Simulation summary

[HISS] rhombohedral Ga₅P₃Sb₂ [R3m], -0.8% [11-20] uniaxial strain: computed minimum direct band gap = 0.768 eV, elastic strain energy = 0.739 meV atom⁻¹, uniaxial stress (+ tensile, − compressive) = -1.236 GPa
[PBEsol] hexagonal GaSH [P-6m2]: density of states within about 0.2 eV of the Fermi energy = 0.308 states/eV per atom, mean Fermi speed = 7.037 10⁵ m/s